V_O near the a-La$_2$O$_3$/a-HfO$_2$ interface (at a depth of 0.5 Å in amorphous La$_2$O$_3$ from interface 1, with 1 Hf and 3 La nearest neighbors) was studied in HSE06 hybrid DFT (remark: one site in one model; a lower structure may be missing; this method missed its lab check), where its spacing of the (q/q−1) and (q+1/q) charge transition levels, U_eff = ε(q/q−1) − ε(q+1/q), at q = +1 equals 0.34 eV.
Within HSE06 on r²SCAN geometries, a Zn atom (bonded to 4 O; 2.90 Å from the defect) at interstitial H (charge -1; as a hydroxyl; nearest metals Zn at 2.2 Å, In at 2.5 Å, Zn at 2.5 Å, Zn at 2.6 Å and Zn at 2.7 Å) in amorphous In-Zn oxide (In:Zn = 1:2) (remark: such values missed their lab check; a learned potential made the glass; it may ionize in a larger cell; metals trap two of the electrons, and in HSE06 such forms are almost never as stable as charge +1; includes a lasting rearrangement of the glass) is found to have a C_Q(⁶⁷Zn) of -14.0 MHz.
Within r2SCAN meta-GGA, near-interfacial N_i defect in a SiO$_2$/Si$_3$N$_4$ stack (3.1 Å past interface 1 into the amorphous Si$_3$N$_4$, for q = +1 bound to 1 N + 2 Si, for q = -3 bound to 3 Si) (remark: one site in one model; the same calculation in HSE06 missed its lab check) is found to have a spacing of the (q/q−1) and (q+1/q) charge transition levels, U_eff = ε(q/q−1) − ε(q+1/q), at q = 0 of 0.66 eV, a spacing of the (q/q−1) and (q+1/q) charge transition levels, U_eff = ε(q/q−1) − ε(q+1/q), at q = -1 of 1.55 eV and a spacing of the (q/q−1) and (q+1/q) charge transition levels, U_eff = ε(q/q−1) − ε(q+1/q), at q = -2 of 0.09 eV.
the bond-breaking step HCHO* → HCO* + hydrogen adatom on molybdenum (110) with a preadsorbed CO density of 12.5 nm⁻² (in-plane cell area 1.12 nm²) was studied in harmonic transition-state theory on rev-vdW-DF2 (remark: this method missed its lab check on clean surfaces' barriers; the barrier may be too high, as the path starts above the reactants' lowest state), where its log10(k$_f$/s⁻¹) at 200 °C equals 8.7, its log10(k$_f$/s⁻¹) at 300 °C equals 9.5, its log10(k$_f$/s⁻¹) at 400 °C equals 10.1 and its 300 °C reverse rate constant per site at unit coverages, log10(k/s⁻¹) equals 5.5.
the gas-phase ligand exchange Cu(P(CH3)3)(acac) + Al(CH3)3 → Cu(P(CH3)3)(CH3) + Al(acac)(CH3)2 (acac: acetylacetonate) was studied in transition-state theory with Eckart tunneling on ωB97M-V//ωB97X-D3(BJ) (remark: not checked against measurements; a far lower saddle may exist; overstated, as the saddle lies below the reactants), where its log₁₀ of the second-order rate constant (cm³ molecule⁻¹ s⁻¹) in the infinite-pressure limit at 100 °C equals -12.1, its log₁₀ of the second-order rate constant (cm³ molecule⁻¹ s⁻¹) in the infinite-pressure limit at 200 °C equals -13.0, its log₁₀ of the second-order rate constant (cm³ molecule⁻¹ s⁻¹) in the infinite-pressure limit at 300 °C equals -13.6 and its log₁₀ of the second-order rate constant (cm³ molecule⁻¹ s⁻¹) in the infinite-pressure limit at 400 °C equals -14.0.
Within HSE06 ΔSCF on r²SCAN+rVV10 geometries, a surface Zn atom (bonded to 4 O; 1.3 Å below the adsorbate-free surface's top heavy atom) beside the adsorbed product of the step O-Sn(OMe)3* + H2O → O-Sn(OH)(OMe)2* + MeOH (earlier: Sn(OMe)4 monomer binds at O-H and loses OMe as MeOH) on hydroxylated wurtzite ZnO(0001) with a bridging OH density of 5.6 × 10¹⁴ cm⁻² (coverage = 0.92/nm2) (remark: its lab check passed, but had no case like this; the slab has an unscreened polarization field; the slab's own field lowers the top's lines by roughly 0.2 eV against the substrate's; its calibration, in a metal, may not carry over; the product may have lower forms) is found to have an E$_B$(Zn 2p3/2) (adsorbate-free surface E$_{vac}$ = 0, calibrated to one experimental line) of 1024.84 eV.
Within DFT (PBEsol), polar Pca2₁ Hf$_{0.5}$Zr$_{0.5}$O$_2$ with cation-site fractions of 6.25% Al and 6.25% P (0 GPa, Hf$_{14}$Zr$_{14}$Al$_2$P$_2$O$_{64}$ quasirandom supercell, single configuration, single domain, 1-axis on the long axis, 3-axis on the polarization vector as defined from cubic fluorite) (remark: not checked against measurements; uncertain, as one strain is very soft) is found to have a piezoelectric coefficient d$_{31}$ of -3.5 pm/V, a piezoelectric coefficient d$_{32}$ of -2.8 pm/V, a piezoelectric coefficient d$_{15}$ of -2.3 pm/V and a piezoelectric coefficient d$_{24}$ of 10.6 pm/V.
Within ωB97X-D3(BJ), gaseous Y(NH2)(OiPr)2 (name: amidodiisopropoxoyttrium) is found to have an Y-N internuclear distance of 2.163 Å, a centre-to-ligand Y–O distance of 2.036 Å, a ∠N–Y–O of 118 degrees and a ∠O–Y–O of 125 degrees.
A V$_{Zr}$-V$_{O}$ pair in zircon (ZrSiO$_4$) (charge 0, atom: O with 1 O at 1.49 Å, 1 Si at 1.71 Å and 1 Zr at 2.41 Å, 2.2 Å from the defect) was studied in r²SCAN ΔSCF (remark: such values missed their lab check), where its O 1s core-level binding energy shift from the defect-free crystal equals 2.25 eV, its O 1s BE shift due to initial-state effects, relative to the perfect lattice equals 2.42 eV and its final-state relaxation contribution to the O 1s BE shift from the perfect-lattice value equals -0.17 eV.
Within r2SCAN meta-GGA, Al substituting for Ni at the coincidence interface of Pnma NiSi(010) with Ta-terminated WC-type TaN(0001) (one solute atom per 1.42 nm², matched at 5:19 surface cells, rotated by 7.4°, TaN strained by 3.5% and -3%) (remark: not checked against measurements; an idealized interface, with no sites tried inside the TaN; the host has moments that may be an artifact; the conductor would break within itself first) is found to have a free-surface segregation energy from a substitutional site in bulk NiSi (negative if bound), solute on the NiSi fracture surface of -2.43 eV.
As on La's site in cubic La2O3 in Ia-3 (on the 8a site with 6 O neighbours at a mean 2.45 Å) was studied in r²SCAN with HSE06 band edges (remark: a further charge may be stable), where its upper limit of the stable charge-state range equals 2 e and its lowest stable charge state equals 0.00 e.
Within RPBE//r²SCAN+rVV10, the removal of one surface atom as CoCl2(g) on bare Co(0001) following chlorine adsorption, 19.0 × 10¹⁴ cm⁻² Cl added (surface area of 0.63 nm² per cell) (remark: not checked against measurements; a lower structure may exist; a rebuilt layer, which a real surface needn't reach; an upper bound; its electronic state is in doubt; may include the layer's own relaxation) is found to have a ΔE$_{removal}$ at the most favorable site found, with any ligands drawn from the surface of 0.26 eV.
Within RPBE//rev-vdW-DF2, the AlI$_2$–I bond-breaking step AlI$_3$* → AlI$_2$* + I* on Al-terminated Al$_3$Ti(110) with 3.6 CH$_3$CH(CH$_3$)O nm⁻² preadsorbed (in-plane cell area 1.4 nm²) (remark: the saddle has no imaginary mode on a rigid slab; the layer rearranges into a higher form than its reference, and a lower one may exist; the top lies below the separated reactants or products) is found to have a difference in gas-referenced transition-state energy between the covered and clean surfaces (covered − clean) of 3.01 eV.
Within DD-PBE0 on HSE06 geometries, a S$_{O}$-Al$_{Si}$ pair in quartz (SiO$_2$) in P3$_2$21 (charge 0, spin 1/2, about C1 symmetry, nucleus: O with 2 Si at 1.61 to 1.62 Å, 3.36 Å from the atom with the most spin) is found to have an isotropic hyperfine parameter a for ¹⁷O of -4.94 MHz, an electron–nuclear dipolar coupling constant T for ¹⁷O (A∥ = A$_{iso}$ + 2T) of -1.34 MHz, a ¹⁷O quadrupolar coupling constant C$_Q$ of -5.42 MHz and a Voronoi spin population of the atom of 0.011 electrons.
Sb$_{Al}$ in Al$_2$Au in Fm$\bar{3}$m was studied in r2SCAN meta-GGA (remark: not checked against measurements), where its heat of solution of antimony (references: bulk Sb and bulk Al) equals 1.32 eV.
Within LAK on r²SCAN geometries, an H atom (neighbours Zn at 1.58 Å (which has 3 O), In at 1.95 Å (5 O); nearest O at 2.54 and 2.85 Å) at interstitial H (charge -1; as H on metal; nearest metals Zn at 1.6 Å, In at 1.9 Å, Zn at 2.4 Å, Zn at 3.1 Å and Zn at 3.4 Å) in amorphous In-Zn oxide (In:Zn = 1:3) (remark: such values missed their lab check, which had only other elements; a learned potential made the glass; usually not the lowest form at this charge) is found to have a ²H QCC (C_Q) of 0.091 MHz and an electric field gradient asymmetry parameter of 0.14.
splitting of chemisorbed CH$_3$CH$_2$CH$_2$N(CH$_3$)CH$_3$ into adsorbed CH$_3$CHCH$_2$N(CH$_3$)CH$_3$ and a hydrogen adatom on Al-terminated Ni$_2$Al$_3$(10$\bar{1}$1) was studied in optB88-vdW//rev-vdW-DF2 (remark: not checked against measurements), where its reaction energy at infinite separation of the adsorbed species equals -0.73 eV.
Within TASK on r²SCAN+rVV10 geometries, 2H-MoTe$_2$ (P63/mmc) containing 1.6×10²¹ cm⁻³ substitutional Sb_Te defects (6.25% of Te sites) (non-SOC calculation, bulk layered phase, ordered array of charge-neutral dopants, undoped lattice constants from r2SCAN+rVV10) (remark: the same calculation in HSE06 missed its lab check) is found to have a calculated bandgap shift of the undoped host with the same number of holes and a uniform compensating background of 0.007 eV, an upward shift of the absorption onset energy (pristine host, same hole density, uniform neutralising background) of 0.212 eV, a hole effective mass from the plasma frequency (undoped host in jellium, same p) of 1.29 m_e and an unscreened plasmon energy of the undoped host at matched hole density in a homogeneous neutralizing background of 1.32 eV.
RuOF4* → RuF4* + O* on Ru(0001) already carrying 13.8 × 10¹⁴ Al adatoms/cm² (periodic surface cell of 1.02 square nanometres) was studied in RPBE//rev-vdW-DF2 (remark: an adsorbed state may be short-lived; it may split as it lands; no saddle, as the path falls straight to the products; further bonds break past the saddle; the top lies below the separated reactants or products), where its ΔE$_{max}$ of the proposed path vs. adsorbed reactant equals -0.07 eV.
Within r2SCAN meta-GGA, polar Pca2₁ ZrO$_2$ with cation-site fractions of 6.25% Ca and 6.25% Mo (zero stress, single Zr$_{28}$Ca$_2$Mo$_2$O$_{64}$ SQS cell, homogeneous polarization switching with polar and spacer layers interchanged) (remark: not checked against measurements) is found to have a switching barrier E$_b$ of 17.6 meV per formula unit, an E$_{reversed}$ − E$_{initial}$ (dopants fixed in place) of -3.2 meV per formula unit and a spontaneous polarization P$_s$ (half the switched charge along c) of 49.3 μC cm⁻².
Within r²SCAN+rVV10, layered hexagonal phase of GaN containing zinc at 8.33% and silicon at 8.33% of the cation sites, constrained to stay flat (pinned to the wurtzite polymorph's (0001) surface mesh, biaxial in-plane strain of -2%, cation disorder from a single Ga$_{40}$Zn$_4$Si$_4$N$_{48}$ SQS) is found to have an effective coordination number of N of 3.1 and an average bond length of N of 1.824 Å.
S on O's site next to S on O's site in beta-Ga2O3 in C2/m (charge +1, spin 1/2, on the O site with 3 Ga at a mean 1.91 Å and the O site with 3 Ga at a mean 1.91 Å, about Ci symmetry, nucleus: O with 3 Ga at 1.84 to 1.93 Å, 3.15 Å from the atom with the most spin, mean of 2 alike) was studied in r²SCAN on HSE06 geometries (remark: this charge is never the stable one), where its ¹⁷O quadrupolar coupling constant C$_Q$ equals 6.69 MHz and its Voronoi spin population of the atom equals 0.032 electrons.
Within CCSD(T)//ωB97X-D3(BJ), the gas-phase electron-impact dissociative ionization e + SeCl(NiPr$_2$) → SeCl⁺ + NiPr$_2$ + 2e (remark: not checked against measurements) is found to have a reaction threshold energy from thermochemistry at 0 K of 11.72 eV.
Within HISS, an O$_{i}$-H$_{i}$ pair in zinc-blende Si$_{0.5}$Ge$_{0.5}$ (alloy with ordered site occupancy, spin-only moment 0 μ_B at charge state +1, 1 μ_B at charge state 0, higher-energy metastable configuration at charge state 0) (remark: one charge is never the lowest (negative U); one charge would lose its carrier to a band; depends on the cell's size; this method missed its lab check) is found to have a trap level E$_t$ − E$_v$ (0/+1) of 1.36 eV and a donor ionization energy (0/+1) of -0.01 eV.